DFT results

C24H26N2O18 (space group P-1)
functional: r2SCAN+rVV10 shifted to the HSE06 gap
long-wavelength refractive index: 1.72
high-frequency dielectric constant: 2.96
index of refraction at 589 nm: 1.76
long-wavelength refractive-index anisotropy: 0.282
birefringence at 589 nm: 0.323
Abbe coefficient: 24